Fe1 Ni1 Pt2 (P4/mmm), substitutional cadmium impurity at the iron site, substitution level 1/8; HSE03; D(E) averaged from about 0.4 eV below to about 0.4 eV above EF: 0.293 states/eV per atom; near-EF spin polarization: -31.04 %; total magnetization of the cell: 39.17 μB; max. atomic spin moment ms: 3.720 μB
Cu1 Ru3 Ta2 Ti2 (R3m), neutral antisite tantalum on the ruthenium sublattice (site 2 of 3), 32 atoms per supercell; optB88-vdW; D(E) averaged from about 0.4 eV below to about 0.4 eV above EF: 0.674 states/eV per atom